Computed values

Ru2Al3 in I4/mmm; HSE03; density of states N(E) averaged over approximately E_F ± 0.2 eV 0.201 states/eV per atom
Sn2Ta2O7 in C2/m, no. 12; LDA; hole effective mass (harmonic mean over directions) 0.716 m_e